Computed values

formula; space group; case; theory; remark; result
Rb2TiBrI5; #107; -; HSE06 hybrid DFT; -; "lattice constant a 8.172 Å; lattice constant c 11.21 Å"
arsenopyrite-type IrN2; -; -; HSE06 hybrid DFT; -; "lattice constant a 4.817 Å; lattice constant b 4.886 Å; lattice constant c 4.858 Å; density 13.45 g/cm³; mean distance to the nearest neighbour 1.620 Å; β of the conventional cell 107.9 °"
TlMnAsI6; P312; -; DFT (PBEsol); -; "lattice constant a 7.312 Å; lattice constant c 7.434 Å; density 5.285 g/cm³; mean distance to the nearest neighbour 2.901 Å; shortest distance between two atoms 2.837 Å"
ZrCo2Zn; #225; point defect Mn_Co, 1 of 16 replaced; r2SCAN meta-GGA; doubtful; "lattice constant a 6.079 Å; mean distance from the doped site to its 8 nearest neighbours 2.701 Å; change in volume per atom 4.885 %"
Ta3B2; #127; point defect O_B, 1 of 12 replaced; r2SCAN meta-GGA; -; "lattice constant a 6.212 Å; lattice constant c 3.294 Å; mean distance from the doped site to its nearest neighbour 2.084 Å; change in volume per atom 0.884 %"
YZrBi; #129; -; r2SCAN meta-GGA; -; "lattice constant a 4.366 Å; lattice constant c 8.390 Å; density 8.078 g/cm³; mean distance to the nearest neighbour 3.126 Å; shortest distance between two atoms 3.088 Å"
Ti2PtNiGe2; #6; -; r2SCAN meta-GGA; -; "lattice constant a 7.110 Å; lattice constant b 4.085 Å; lattice constant c 13.58 Å"
HfFe2Al; P4/mmm; -; r2SCAN meta-GGA; doubtful: the run may have ended in a false, metastable or unconverged electronic or spin state; "lattice constant a 4.197 Å; lattice constant c 3.048 Å"
Pb3CdSSe3; -; sheet; r2SCAN meta-GGA; -; "lattice constant a 4.203 Å; lattice constant b 8.451 Å; height between the outermost atoms 3.261 Å"
CoSeCl; #12; -; r2SCAN+rVV10; -; "lattice constant a 12.55 Å; lattice constant b 3.341 Å; lattice constant c 6.000 Å; density 5.090 g/cm³; mean distance to the nearest neighbour 2.324 Å; mean distance from Cl to its 3 nearest neighbours 2.356 Å"
InGa4Al3N8; #8; -; r2SCAN meta-GGA; -; "lattice constant a 11.75 Å; lattice constant b 3.192 Å; lattice constant c 11.09 Å"
BaLa2Zn3; P4/mmm; -; r2SCAN meta-GGA; -; "lattice constant a 3.849 Å; lattice constant c 11.60 Å"
InAlS2; Pnma; Pb substituting for In, 12.5% Pb; r2SCAN+rVV10; -; "lattice constant a 7.871 Å; lattice constant b 3.679 Å; lattice constant c 12.98 Å; mean distance from the doped site to its 2 nearest neighbours 2.860 Å; change in volume per atom -1.110 %"
La2Au4Ga3Sb; #115; point defect Sn_Sb, 1 of 4 replaced; r2SCAN meta-GGA; -; "lattice constant a 4.475 Å; lattice constant c 10.93 Å; mean distance from the doped site to its 4 nearest neighbours 2.735 Å; change in volume per atom -0.171 %"
LaSAt; #166; point defect As_S, 1 of 8 replaced; r2SCAN+D3(BJ); -; "lattice constant a 4.761 Å; lattice constant c 33.81 Å; mean distance from the doped site to its 4 nearest neighbours 2.942 Å; change in volume per atom 0.999 %"
CrV2S4; #2; point defect Zr_V, 1 of 8 replaced; DFT (PBEsol); -; "lattice constant a 3.210 Å; lattice constant b 5.823 Å; lattice constant c 6.368 Å; mean distance from the doped site to its 9 nearest neighbours 2.646 Å; change in volume per atom 3.531 %"
CaCu6Ge2; P4/mmm; -; r2SCAN meta-GGA; -; "lattice constant a 4.102 Å; lattice constant c 7.883 Å; density 7.095 g/cm³; mean distance to the nearest neighbour 2.516 Å; mean distance from Cu to its 6 nearest neighbours 2.470 Å"
Sr2CaPd4Sb3; C222; Au substituting for Pd (site 2 of 3), 1 in 12; r2SCAN meta-GGA; -; "lattice constant a 6.546 Å; lattice constant b 6.553 Å; lattice constant c 11.23 Å; mean distance from the doped site to its 4 nearest neighbours 2.774 Å; change in volume per atom 0.733 %"
Ru5Rh3Pt2; P3m1; Cu substituting for Rh (site 3 of 3), 16.7% Cu; r2SCAN meta-GGA; -; "lattice constant a 2.716 Å; lattice constant c 21.73 Å; mean distance from the doped site to its 12 nearest neighbours 2.680 Å; change in volume per atom -0.576 %"
chalcopyrite CdSiP2; -; vanadium atom occupying a cadmium lattice site, 1 of 10 replaced; r2SCAN meta-GGA; -; "lattice constant a 5.686 Å; lattice constant c 10.43 Å; mean distance from the doped site to its 4 nearest neighbours 2.447 Å; change in volume per atom -0.753 %"
LaCu4In; #216; point defect K_La, 1 of 4 replaced; r2SCAN meta-GGA; -; "lattice constant a 7.348 Å; mean distance from the doped site to its 16 nearest neighbours 3.078 Å; change in volume per atom -0.622 %"
NH4At; #215; -; r2SCAN meta-GGA; -; lattice constant a 4.437 Å
CaSiO3-walstromite; -; point defect Na_Ca (site 3 of 3), 1 of 6 replaced; r2SCAN meta-GGA; -; "lattice constant a 6.599 Å; lattice constant b 6.643 Å; lattice constant c 9.405 Å; mean distance from the doped site to its 6 nearest neighbours 2.584 Å; change in volume per atom 0.617 %"
PbHfO3; #11; -; HSE06 hybrid DFT; -; "lattice constant a 5.389 Å; lattice constant b 3.450 Å; lattice constant c 8.327 Å; density 9.534 g/cm³; mean distance to the nearest neighbour 2.145 Å; β of the conventional cell 102.6 °"